Calculated properties

r²SCAN on HSE06 geometries predicts that the Zr<sub>Al</sub>–Ga<sub>Al</sub> complex in alpha-alumina (charge 0, spin 1/2, about C1 symmetry, nucleus: O with 3 Al at 1.80 to 1.96 Å and 1 Zr at 2.07 Å, 2.07 Å from the atom with the most spin) (remark: this charge is never the stable one) has an electric quadrupole interaction constant eQV_zz/h of O-17 of 2.31 MHz and a Voronoi spin population of the atom of 0.068 electrons. r²SCAN on HSE06 geometries predicts that the Sr<sub>Hf</sub>–Sr<sub>Hf</sub> complex in polar orthorhombic hafnium oxide [Pca2<sub>1</sub>, orthorhombic] (charge 0, spin 1, about C1 symmetry, nucleus: O with 1 O at 2.07 Å and 4 Hf at 2.16 to 2.27 Å, 2.07 Å from the atom with the most spin) (remark: the electron may be partly the host's own) has an electric quadrupole interaction constant eQV_zz/h of O-17 of -5.35 MHz and a Voronoi spin population of the atom of 0.338 electrons.